When F replacing O complexed with an O vacancy defect in α-Al2O3 (charge state 0, total spin 1/2, approximate point group C1) is calculated with r²SCAN on HSE06 geometries, the net spin on all the Al atoms is 0.69 electrons, the net spin on all the F atoms is 0.09 electrons and the net spin on all the O atoms is 0.22 electrons.
When P replacing N in wurtzite AlN (charge state +3, total spin 1/2, approximate point group C1) is calculated with HSE06 (remark: a lower, rearranged state exists), the net spin on all the Al atoms is 0.14 electrons, the net spin on all the N atoms is 0.33 electrons and the net spin on all the P atoms is 0.53 electrons.